DFT results

formula  space group  system  method  result
Ge2MoO6  C2/c  -  r2SCAN+U  average volume per atom 13.2 A^3/atom
SrCaMgSbP  Cmc21  valence-band holes  HSE06+SOC  (S²σ/τ)_max at T = 300 K 7.1 ×10¹⁰ W/(m K² s); (S²σ/τ)_max at T = 600 K 17 ×10¹⁰ W/(m K² s); (S²σ/τ)_max at T = 900 K 30 ×10¹⁰ W/(m K² s)